Sn$_2$CoCu$_5$ in Pmm2, #25, pressure: 5 GPa by PET-MAD-S 1.6 (machine-learned potential) -> average volume per atom 13.1 Å^3/atom
BiCdO$_2$Cl in P2$_1$/m, #11, uniaxial strain ε = +1% along [001] by PBE+D3 -> CBM effective mass 0.67 m_0